harmonic transition-state theory on rev-vdW-DF2 run on dissociation of adsorbed AlFI3 into adsorbed AlI3 and F on the Al/Rh-terminated RhAl(110) surface (remark: this method missed its lab check on barriers; only an estimate, as no saddle converged; further bonds break past the saddle) finished: log10 of the backward rate constant in s⁻¹ (300 °C, per site at unit coverages) = 10.3
harmonic transition-state theory on RPBE//rev-vdW-DF2 run on decomposition of surface-bound Al(CH3)Br to surface-bound Al(CH3) and bromine adatom on Mo(110) finished: log10 of the backward rate constant in s⁻¹ (300 °C, per site at unit coverages) = 9.1
harmonic transition-state theory on rev-vdW-DF2 run on the reaction O2* → 2 O* on Ru(0001) precovered with 2.9 C2H5 per nm², 1.02 nm² cell (remark: this method missed its lab check on clean surfaces' barriers; the layer rearranges into a higher form than its reference, and a lower one may exist; the search may have missed a lower arrangement of the layer; no saddle, as the path falls straight to the products) finished: log10 of the backward rate constant in s⁻¹ (300 °C, per site at unit coverages) = -21.1
harmonic transition-state theory on r²SCAN+rVV10//rev-vdW-DF2 run on cyclo[C(CH2CH3)(SiH)CHCHCHCH]_ads → cyclo[C(CH2CH3)(Si)CHCHCHCH]_ads + H_ads at the Ni/Si-terminated NiSi(111) surface (remark: the same calculation in rev-vdW-DF2 missed its lab check on barriers) finished: log10 of the backward rate constant in s⁻¹ (300 °C, per site at unit coverages) = 2.4
harmonic transition-state theory on rev-vdW-DF2 run on Co(CH2CHCH2)(CO)3(ads) → Co(CO)3(ads) + CH2CHCH2(ads) on CoSi2(111) with Si termination (remark: this method missed its lab check on barriers; DFT didn't follow the whole path) finished: log10 of the backward rate constant in s⁻¹ (300 °C, per site at unit coverages) = -8.5, log10 of the reaction probability per collision from the gas (300 °C) = -7.7
harmonic transition-state theory on r²SCAN+rVV10//rev-vdW-DF2 run on splitting of chemisorbed AlH(CH3)2Br into adsorbed Al(CH3)2Br and a hydrogen adatom on Al-terminated Al3Ti(110) (remark: the same calculation in rev-vdW-DF2 missed its lab check on barriers; an adsorbate has partly split) finished: log10 of the backward rate constant in s⁻¹ (300 °C, per site at unit coverages) = 13.1
harmonic transition-state theory on rev-vdW-DF2 run on the reaction Al(C2H5)2(Cp)* → Al(C2H5)(Cp)* + C2H5* on Al-terminated γ-TiAl(110) (remark: this method missed its lab check on barriers; no saddle was found on the path) finished: log10 of the backward rate constant in s⁻¹ (300 °C, per site at unit coverages) = 10.2, log10 of the reaction probability per collision from the gas (300 °C) = 0.0
harmonic transition-state theory on RPBE//rev-vdW-DF2 run on reaction Mo((CH3)3CN)* → MoN* + CH3C(CH3)CH3* on Mo/N-terminated β-Mo2N(001) (remark: the barrier may be too low, as DFT didn't follow the whole path) finished: log10 of the backward rate constant in s⁻¹ (300 °C, per site at unit coverages) = 4.0
harmonic transition-state theory on rev-vdW-DF2 run on SiHCl3* dissociation to SiCl3* and H* on the Co/Si-terminated CoSi(100) surface at a preadsorbed O coverage of 7.7 nm⁻², surface cell area 1.17 nm² (remark: this method missed its lab check on clean surfaces' barriers; the surface itself rearranges; the layer rearranges into a lower form than its reference; an adsorbed state may be short-lived; the layer has a lower arrangement that the search missed; counts from the reactant's rearranged layer; the barrier may be too low, as DFT didn't follow the whole path) finished: log10 of the backward rate constant in s⁻¹ (300 °C, per site at unit coverages) = -0.6
harmonic transition-state theory on optB88-vdW//rev-vdW-DF2 run on decomposition of surface-bound SiH3OC(CH3)(CHC(CH3)(O)) to adsorbed acetylacetonate and adsorbed SiH3 on copper (111), acac: acetylacetonate (remark: the same calculation in rev-vdW-DF2 missed its lab check on barriers; it probably has a faster way to split) finished: log10 of the backward rate constant in s⁻¹ (300 °C, per site at unit coverages) = 7.2, log10 of the reaction probability per collision from the gas (300 °C) = -3.2
harmonic transition-state theory on RPBE//rev-vdW-DF2 run on dissociation of adsorbed CH2C into adsorbed CH2 and adsorbed atomic carbon on the Si-terminated (111) surface of C54 TiSi2 (remark: the surface itself rearranges) finished: log10 of the backward rate constant in s⁻¹ (300 °C, per site at unit coverages) = 3.7
harmonic transition-state theory on optB88-vdW//rev-vdW-DF2 run on surface reaction NH3* + I* → NH2* + HI* on the Al-terminated Al3Ta(110) surface (remark: the same calculation in rev-vdW-DF2 missed its lab check on barriers) finished: log10 of the backward rate constant in s⁻¹ (300 °C, per site at unit coverages) = 9.7